Simulation summary

Compound, System, Functional, Remark, Distance between the zirconium solute and its closest aluminum neighbor [Å], Q_Bader(Zr solute) [e], Atomic volume of the Zr solute (Voronoi) [Å3]
Zr at the Σ3 (111)[1-10] symmetric tilt grain boundary in fcc Al, "most stable site, one solute atom per 0.83 nm²", r²SCAN, may depend on the cell's size, 2.86, 0.78, 16.7